| Formula | Case | Method | Remark | Quadrupole coupling eQVzz/h of ⁶⁷Zn [MHz] | Field-gradient asymmetry η |
|---|---|---|---|---|---|
| zincite (ZnO) | Ag atom occupying a Zn lattice site complexed with an Al atom occupying a Zn lattice site, charge +1, spin 1/2, about C1 symmetry, nucleus: Zn with 4 O at 1.96 to 1.98 Å, 3.15 Å from the atom with the most spin | HSE06 hybrid DFT | the sign means little, as η is near 1 | -4.48 | 0.92 |